When ZrGaAl2 in I4/mmm is calculated with PET-OMAD-S (machine-learned potential), the atomic volume is 17 Å3/atom.

We ran r2SCAN on NbNi2Ag3Al2 in P3m1 and found that its atomic volume is 15 Å3/atom.

When Fe3Ni7 in C2/m (+3% biaxial strain in the (001) plane) is calculated with HSE06, the density of states within about 0.2 eV of the Fermi energy is 0.209 states/eV per atom, the spin polarization near E_F is 8.04 % and the maximum spin magnetic moment on a single atom is 3.515 μ_B.

We ran AM05 on KNa4Cl5 in Immm and found that its calculated E_g^dir is 4.957 eV.

We ran HSE06 on WOS in P4/nmm and found that its calculated band gap is 0.0 eV.

When BaSrZrTiO6 in F-43m (+3% uniaxial strain along [001]) is calculated with rev-vdW-DF2, the effective mass of electrons is 0.61 m_e.

We ran r2SCAN on Ba2RhPdSn4 in Amm2 (at 3 GPa) and found that its distance from Sn to its farthest first-shell neighbor is 3.154 Å and its volumetric strain is -4.822 %.

We ran HISS on Fe3Sn in P63/mmc (+0.5% uniaxial strain along [1-100]) and found that its density of states within about 0.2 eV of the Fermi energy is 0.265 states/eV per atom and its spin polarization near E_F is -16.73 %.

When SrSb2O4 in R-3m is calculated with M08-HX, the calculated E_g^dir is 5.368 eV.

When Al2PAs in Pmn21 (-1.2% uniaxial strain along [010]) is calculated with HSE06, the calculated band gap is 2.3 eV.

We ran revTPSS on ZrSnPtS6 in P3m1 (+0.5% biaxial strain in the (0001) plane) and found that its hole effective mass m_h* harmonically averaged over directions is 2.460 m_e.

When In6Al2O in Fm-3m is calculated with vdW-DF2 (remark: without LO-TO splitting), the top zone-centre optical mode is 124 cm-1.

We ran HSE06+D3(BJ) on C6H13ClN2 in Cmc21 (remark: without LO-TO splitting) and found that its top zone-centre optical mode is 3182 cm-1.

When Na2ZnBr4 in Cmmm is calculated with HSEsol, the calculated E_g^dir is 4.399 eV.

We ran HSE06 on Nb2In in I4/mmm and found that its elastic stiffness c13 is 91.89 GPa, its elastic stiffness c33 is 205.7 GPa, its elastic stiffness c44 is 101.8 GPa, its Poisson's ratio (Voigt–Reuss–Hill average) is 0.250, its polycrystalline longitudinal sound velocity is 5.481 km s⁻¹ and its transverse sound velocity v_t of the polycrystalline aggregate is 3.166 km s⁻¹.

When C8H4Cl2N2 in C2/c (at 1 GPa) is calculated with r2SCAN+D3(BJ)-ATM, the hole effective mass m_h* harmonically averaged over directions is 1.677 m_e.

When YGa3 in Pm-3m (-3% biaxial strain in the (001) plane) is calculated with r2SCAN (remark: doubtful), the softest optical mode frequency at q = 0 (negative if unstable) is 88.07 cm-1.

We ran MACE-MPA-0 (machine-learned potential) on Zr3Pt3Ge2Si in P-62m and found that its heat of formation is -1.0 eV atom⁻¹.

When Zn3Mn3Se2Te4 in P3m1 is calculated with PBEsol, the density ρ is 5.268 g cm⁻³, the average nearest-neighbor distance is 2.568 Å, the cell length a is 4.202 Å, the c is 21.22 Å and the mean distance d_avg of the 4 nearest atoms from the Zn site is 2.556 Å.

When Hf2Pt2S3Se5 in P3m1 (-2% uniaxial strain along [1-100]) is calculated with HSE06+D3, the cell length a is 3.609 Å, the c is 23.51 Å, the density ρ is 7.661 g cm⁻³, the average nearest-neighbor distance is 2.501 Å, the shortest S–neighbor distance in the first coordination shell is 2.396 Å and the distance from S to its farthest first-shell neighbor is 2.528 Å.

When Cs2HfClBr5 in I4mm is calculated with PET-OMat-S (machine-learned potential) (remark: without LO-TO splitting), the top zone-centre optical mode is 279 cm-1.

We ran EAM (force field) on Au3Ag4 in Immm and found that its atomic volume is 17 Å3/atom.

When Sr5N2Se2 in C2/m (-1.5% biaxial strain in the (001) plane) is calculated with HSE06, the cell length a is 14.01 Å, the b-axis length is 4.958 Å, the c is 8.124 Å, the density ρ is 4.433 g cm⁻³, the average nearest-neighbor distance is 2.660 Å and the shortest Se–neighbor distance in the first coordination shell is 3.022 Å.

When BeMnO2 in I-42d is calculated with RS-DDH (remark: not the ground state), the magnetic moment per atom is 1.2 μB per atom.